Computed values

When t-Hf$_{0.5}$Zr$_{0.5}$O$_2$:Y (P42/nmc) with 6.25% Y on the cation sublattice and 1.56% charge-compensating V_O on the O sublattice (fully relaxed, single Hf$_{15}$Zr$_{15}$Y$_2$O$_{63}$ SQS) is calculated with r²SCAN (remark: the same calculation in r2SCAN+rVV10 missed its lab check), the ⟨ε^S⟩, static relative permittivity is 59.1, the smallest principal static relative permittivity, strain-clamped is 20.5, the intermediate principal value of the clamped static dielectric tensor is 66.7 and the ε$_{max}$^S (static, largest principal value) is 90.2.
When t-Hf$_{0.5}$Zr$_{0.5}$O$_2$:Al (P42/nmc) with 6.25% Al on the cation sublattice and 1.56% charge-compensating V_O on the O sublattice (in-plane lattice fixed to the polar phase's (001) plane at +1% biaxial strain, most stable orientation of this phase, one Hf$_{15}$Zr$_{15}$Al$_2$O$_{63}$ special quasirandom structure) is calculated with r2SCAN+rVV10 (remark: this method missed its lab check; the tetragonal cell is distorted, and is tetragonal only on average), the ⟨ε^S⟩, static relative permittivity is 26.8, the static ε^S$_{33}$ in the film frame, with the fourfold axis in the film plane is 32.4, the smallest principal static relative permittivity, strain-clamped is 17.8, the intermediate principal value of the clamped static dielectric tensor is 29.1 and the ε$_{max}$^S (static, largest principal value) is 33.5.